formula; symmetry; system; functional; remark; result
Si-terminated C54 TiSi2(010) with a flat, clean surface; -; cut with its top layer 0.62 Å above the next (Si) layer, primitive surface cell, with a the shortest axis and c the longest; LAK + Boltzmann transport; the same calculation in r2SCAN missed its lab check on pure metals; "diffuseness 1 - p of electron scattering (share of drift momentum lost, 0 if specular) 0.182; added resistivity times thickness per surface of a thick film (averaged over current directions) 3.53 μΩ cm nm; added resistivity times thickness per surface of a thick film (current along [100]) 1.55 μΩ cm nm; added resistivity times thickness per surface of a thick film (current along [001]) 5.52 μΩ cm nm; diffuseness 1 - p of electron scattering (share of drift momentum lost, 0 if specular) (before relaxation) 0.140; added resistivity times thickness per surface of a thick film (if it were fully diffuse) 19.37 μΩ cm nm"
β-Si3N4; P63/m, No. 176; nitrogen self-interstitial (N_i), spin-polarized, total moment 1 μB at charge state 0 and 0 μB at charge state -1, not the lowest-energy structure but a metastable one at charge state -1; DFT-r2SCAN; this method missed its lab check; "transition level above valence band (0/-1) 2.23 eV; transition level below conduction band (0/-1) 2.76 eV"
the gas-phase reaction CuEt → Cu + Et; -; -; PBE0-D3(BJ); -; "Cu-C distance to the leaving ligand in the reactant 1.891 Å; total Wiberg-Mayer bond order to the leaving ligand 0.92; relaxed force constant of the bond that breaks 203 N/m; Bader charge on the leaving ligand in the reactant -0.21 e; electronic dissociation energy to unrelaxed fragments 239 kJ/mol"
formation of SiCl3 and H2O from SiHCl3 and OH via gas-phase abstraction; -; -; r2SCAN-D4//ωB97X-D3(BJ); -; reaction enthalpy at 298 K -113.5 kJ/mol
hcp Ti(0001) / L12 Al3Sc(111) junction; -; listed bottom to top, 4:1 surface-cell match, strain ≤ 0.8%, close-packed rows parallel; DFT-r2SCAN; an idealized interface; "interlayer spacing (between the lower Ti and the upper Al3Sc) 2.36 Å; shortest Ti-Al distance (between the lower Ti and the upper Al3Sc) 2.80 Å; shortest Ti-Sc distance (between the lower Ti and the upper Al3Sc) 3.01 Å"
thermal Al3Sc ALD (starting surface: Al/Sc-terminated Al3Sc(111), dose order: Sc(acac)3, AlCl3, H2); -; doses: 10 Pa for 2 s then 100 Pa for 10 s then 100 Pa for 10 s, with 5 s purges, acac: acetylacetonate; a mean-field microkinetic model on RPBE//rev-vdW-DF2 (worse than guessing on published processes); "this model missed its lab check; the model has no sink for the precursor's carbon, so any that stays limits growth; saturation is unsure, as dense layers rebuild the surface; no growth of Al3Sc; that may be false, as this functional puts deposition too far uphill"; "net Al growth per cycle (200 °C) -0.28 atoms/nm²; net Sc growth per cycle (200 °C) -0.092 atoms/nm²"
amorphous In-Ga-Zn oxide (In:Ga:Zn = 1:2:1); -; Ga atom (bonded to 5 O at 1.91 to 2.10 Å), defect-free, quenched sample 1; DFT-r2SCAN; "such values missed their lab check; a learned potential made the glass"; "quadrupole coupling C_Q of ⁷¹Ga 22.6 MHz; field-gradient asymmetry η 0.39"
amorphous In-Ga-O with In:Ga = 1:2; -; "Ga atom (bonded to 5 O; 3.54 Å from the defect) at an O vacancy holding two H (charge +2; as one H on metal and a hydroxyl; the missing O was bonded to 1 In and 2 Ga; nearest metals Ga at 1.8 Å, In at 2.1 Å, Ga at 2.2 Å, In at 3.3 Å and Ga at 3.6 Å)"; LAK on r2SCAN geometries; "such values missed their lab check; a learned potential made the glass; the structure isn't a minimum in HSE06"; quadrupole coupling C_Q of ⁷¹Ga 14.3 MHz
amorphous Si2N2O surface terminated with 1.7 NH2, 3.4 OH and 3.4 NH groups per nm²; -; reaction N-H* + GeCl4 → N-GeCl3* + HCl, supercell area 1.18 nm², p_gas = 10 Pa; transition-state theory on HSE06-D3(BJ)//r2SCAN+rVV10; "r2SCAN+rVV10 missed its lab check on sticking probabilities; its edge-sharing tetrahedra may be unusually reactive; one patch of a glass that a learned potential made; the slab has a lower form"; "log10 of the reverse rate constant in s⁻¹ (250 °C) 6.9; log10 of the reaction probability per collision (250 °C) -4.5"
amorphous Ga-Zn-O with Ga:Zn = 1:1; -; "Ga atom (with a share of the trapped electrons; neighbours O at 1.80, 1.88 and 1.90 Å; nearest metal Zn at 2.56 Å; 1.65 Å from the defect) at an O vacancy (charge 0; the missing O was bonded to 1 Ga and 3 Zn; nearest metals Zn at 1.5 Å, Ga at 1.7 Å, Zn at 1.8 Å, Zn at 2.5 Å and Ga at 3.3 Å)"; LAK ΔSCF on r2SCAN geometries; "not checked against measurements; a learned potential made the glass"; core-level Ga 2p binding-energy shift (relative to its element's mean in the defect-free film) -0.56 eV
gas-phase ion-pair formation e⁻ + ZnMe(NHtBu) → Zn(NHtBu)⁺ + CH3⁻ + e⁻; -; -; r2SCAN-D4//ωB97X-D3(BJ); not checked against measurements; thermochemical threshold energy at 0 K 10.53 eV
gas-phase reaction [Ba(OtBu)2]2 → 2 Ba(OtBu)2; -; -; a collision-limit estimate on PBE0-D3(BJ); not checked against measurements; "log10 of an upper bound on the high-pressure rate constant in s⁻¹ (200 °C) -1.0; log10 of an upper bound on the high-pressure rate constant in s⁻¹ (300 °C) 3.1; log10 of an upper bound on the high-pressure rate constant in s⁻¹ (400 °C) 5.9"
rutile cell of 8 TiO2 formula units in which hafnium replaces 1 of the titanium atoms; -; monodomain C2/m phase under (110) epitaxial strain of +2%, referred to ideal rutile axes a ≤ b, fixed-strain response at 0 K; r2SCAN+rVV10 with PBEsol's Born charges and ε∞; "this method missed its lab check; functionals disagree on whether it's polar; for one orientation of the dopants; its symmetry isn't settled; undoped rutile TiO2 comes out much too soft"; "mean static permittivity 1680; static permittivity normal to the film 108; static permittivity along a 354; static permittivity along b 354; static permittivity along c 4330"
Ti adatom defect on a suspended 1T-PtSe2 monolayer; -; -; DFT-HSE06; such values missed their lab check; "transition level above valence band (+2/+1) -0.18 eV; transition level below conduction band (+2/+1) 2.16 eV; transition level relative to the vacuum level (+2/+1) -6.31 eV"
the gas-phase dissociation SiH3(OCH2CF3) → SiH2(OCH2CF3) + H; -; -; CCSD(T)//ωB97X-D3(BJ); not checked against measurements; bond dissociation energy at 0 K 3.95 eV
reaction Ti(CH3CH(CH3)O)3(NH)* → Ti(CH3CH(CH3)O)3* + NH* on N/Ti-terminated TiN(100); -; -; RPBE//rev-vdW-DF2; this method puts whole depositions too far uphill; reaction energy (each species adsorbed separately) 1.00 eV
interstitial O atom in the vicinity of the a-Al2O3/a-InGa3Zn2O8 interface; -; 1.2 Å into the amorphous Al2O3 from interface 2, bonded to 1 Ga + 1 O + 1 Zn at charge +2, bonded to 2 Al + 1 Zn at charge -2, Fermi level at the VBM of amorphous InGa3Zn2O8, against O2 molecules; DFT-HSE06; "one site in one model; its depth differs with its charge; not checked against measurements"; "formation energy (charge +2) -0.40 eV; formation energy (charge +1) 0.09 eV"
MoSi2; I4/mmm, No. 139; oxygen displaced off-center from the molybdenum lattice site; PBEsol + defect scattering theory; "not checked against measurements; only the initial slope, as a whole at.% may add far less"; residual resistivity in the dilute limit (averaged over directions) 89.5 μΩ cm per at.%
RuSi; Pm-3m; free-standing 1.9 nm thick (100) film, 13 atomic layers, both faces Si-terminated; RPBE on rescaled r2SCAN geometries; -; density of states at the Fermi level 0.428 states/(eV atom)
Ti2N; P42/mnm; Ag migration by the vacancy mechanism, on Ti's site, paired with a vacancy of Ti; optB86b-vdW on r2SCAN geometries; "not checked against measurements; the host rearranges differently round the pair and the lone vacancy"; solute-vacancy binding energy (positive if they attract) 0.84 eV
gaseous ZnCl(OMe)⁻; -; doublet, anion of: chloro(methoxo)zinc; ωB97X-D3(BJ); -; "Zn-Cl distance 2.304 Å; Zn-O distance 1.894 Å; Cl-Zn-O angle 115 degrees"
substitutional F on the O site in amorphous Ga-Zn-O (Ga:Zn = 1:2); -; n-type limit (E_F at the CBM), chemical potentials set by ½F2 and ½O2, original first shell of the O site: Ga at 1.85 Å, Zn at 1.97, 2.02 and 2.12 Å; DD-PBE0; "a learned potential made the glass; not checked against measurements; one site in one model"; "formation energy (charge +1) -0.15 eV; formation energy (charge -1) -0.74 eV"
the reaction CH2N* → CH2* + N* on Si-terminated MnP-type RhSi(011) (axes b < a < c); -; -; rev-vdW-DF2; -; "C-N distance in the transition state (breaking bond) 2.14 Å; magnitude of the transition state's imaginary frequency (rigid slab) 389 cm-1; net Bader charge on the adsorbate in the transition state -1.87 e; zero-point correction to the forward barrier -0.05 eV"
gaseous Zr(NEtMe)2; -; name: bis(ethylmethylamido)zirconium; ωB97X-D3(BJ); a ground state's spin is unsure; zero-point energy 6.007 eV
*AlF3 → *AlF2 + *F on RuAl(100) (Al-terminated); -; -; optB88-vdW//rev-vdW-DF2; this method puts whole depositions too far uphill; reaction energy (each species adsorbed separately) 0.61 eV
dehydrated amorphous SiO2 with strained, exposed Si sites and 1.4 free OH/nm²; -; "C atom (in C2H6N; bonded to 3 H and N; one of 2 alike) of reacted ZrCp(NMe2)3 (split into C9H17N2Zr (on O) and C2H6N (on Si)), θ = 0.69 nm⁻²"; r2SCAN+rVV10; "one small patch, and a learned potential made the glass; the surface is metastable, as it has a lower form; other products may be lower"; "shortest bond length C-H 1.09 Å; longest bond length C-H 1.10 Å; bond length C-N 1.46 Å; height above the adsorbate-free surface's top heavy atom 1.1 Å"
gas-phase dissociative ionization e⁻ + Hf(MeCp)2Me → Hf(MeCp)2⁺ + CH3 + 2 e⁻; -; -; r2SCAN-D4//ωB97X-D3(BJ); not checked against measurements; thermochemical threshold energy at 0 K 8.27 eV
mono-F-terminated Si(100)-(2×1) (one F bonded to each dimer atom); -; "etch step F2(g) → F (on a further Si) + F (on its neighbour Ge and a further Si), with the surface's Ge-Si parted (the first reaction of F2 near the Si-Ge back bond of (*Ge)(*Si)SiF2; once the site has reacted with 1 F2; Ge in place of one of the site's Si neighbours), 1.18 nm² supercell"; r2SCAN+rVV10; not checked against measurements; "adsorption energy before reaction (negative if bound) -0.18 eV; reaction energy (from the separated reactants to the product) -5.76 eV"
amorphous In-Ga-Zn-O (In:Ga:Zn = 3:2:1); -; "O atom (bonded to 3 In and 1 Zn; 2.74 Å from the defect) at interstitial H (charge -1; as a hydroxyl; nearest metals Ga at 2.4 Å, Zn at 2.6 Å, In at 2.7 Å, Ga at 2.8 Å and In at 2.9 Å)"; HSE06 on r2SCAN geometries; "such values missed their lab check; a learned potential made the glass; it may ionize in a larger cell; metals trap two of the electrons, and in HSE06 such forms are almost never as stable as charge +1"; quadrupole coupling C_Q of ¹⁷O 1.44 MHz
the reactant complex of the gas-phase protolysis MoO2Br2 + HN(CH3)2 → MoO2(N(CH3)2)Br + HBr; -; singlet; PBE0-D3(BJ)//ωB97X-D3(BJ); not checked against measurements; enthalpy at 298 K relative to the separated reactants -87.0 kJ/mol
amorphous HfO2 with 6.7 OH per nm²; -; "HfCl4 adsorbed on a full inhibitor layer of hexanethiol (bound by HexSH + OH* → C6H13S* + H2O; 4.2 per nm²), 1.19 nm² cell"; transition-state theory on HSE06-D3(BJ)//r2SCAN+rVV10; "not checked against measurements; one patch of a glass that a learned potential made; the adsorbed precursor has a lower state, perhaps behind a barrier; with estimated vibrations"; "Arrhenius activation energy of molecular desorption (250 °C) 1.14 eV; log10 of the rate constant of molecular desorption in s⁻¹ (150 °C) 4.6; log10 of the rate constant of molecular desorption in s⁻¹ (250 °C) 7.2; log10 of the rate constant of molecular desorption in s⁻¹ (350 °C) 9.0"
single Cu adatom at a B-type step on Cu(111) with Zn in every other edge site; -; -; transition-state theory on PBEsol with r2SCAN+rVV10's prefactor; "the same calculation in r2SCAN+rVV10 missed its lab check on barriers; the added element's arrangement is assumed; the prefactor is assumed, and may be tenfold off"; "rate per path of descending the step by exchange (25 °C) 1e+10 s⁻¹; rate per path of descending the step by exchange (100 °C) 2.9e+10 s⁻¹; rate per path of descending the step by exchange (250 °C) 9.8e+10 s⁻¹"